Computed values

Q: What does r2SCAN+rVV10 give for ZnSn3O4 (Pmm2)?
A: The minimum optical phonon frequency ω$_{min}$ at the Γ point (imaginary modes negative) is 71.82 cm^-1.

Q: What does DFT (PBEsol) give for LaMnGa (P4/nmm) (remark: not the ground state)?
A: The minimum optical phonon frequency ω$_{min}$ at the Γ point (imaginary modes negative) is 74.20 cm^-1.

Q: What does rVV10 give for Ge5SnS5Te (P3m1) (-1.2% biaxial strain in the (0001) plane)?
A: The minimum optical phonon frequency ω$_{min}$ at the Γ point (imaginary modes negative) is 21.25 cm^-1.

Task: estimate the DFT (PBEsol) result for tetragonal In1 Sr4 Zn1 (P4/mmm).
Answer: minimum optical phonon frequency ω$_{min}$ at the Γ point (imaginary modes negative) 35.27 cm^-1